DFT-PBEsol run on ZnNiY2 in P4/mmm, no. 123 finished: volume = 20.2 A^3/atom
rVV10 run on C12H8AuN5O3 in C2, no. 5, +0.75% (001) biaxial strain finished: volume = 11.4 A^3/atom
DFT (LDA) run on In2Co2Ir2ZrHf in P-4m2, no. 115, -2.4% (001) biaxial strain (remark: doubtful) finished: volume = 15.6 A^3/atom
r2SCAN+rVV10 run on In3AlCd2Se8 in R-3m, no. 166 finished: volume = 25.4 A^3/atom
BEEF-vdW run on Ir5CoAl4 in P4/mmm finished: volume = 13.7 A^3/atom
r2SCAN+rVV10 run on Pb4Ni4Y3 in Immm, no. 71 finished: volume = 20.4 A^3/atom
DFT-r2SCAN run on Zn2Hg2MgS5 in C2221, no. 20 finished: volume = 22.6 A^3/atom
PET-OMat-S (machine-learned potential) run on Fe2MgCa3O9 in P-3m1, no. 164 finished: volume = 11.2 A^3/atom
DFT-r2SCAN run on Pt6Cu2Zn in Fmmm finished: volume = 14.2 A^3/atom
SevenNet-l3i5 (machine-learned potential) run on Cu4PtSr in P-6m2, no. 187 finished: volume = 16.7 A^3/atom
DFT-HSE06 run on BiSrRaSbO6 in F-43m, no. 216 finished: volume = 15.7 A^3/atom
DFT-HSE06 run on MgCaLi2F6 in R3, no. 146 finished: volume = 11.3 A^3/atom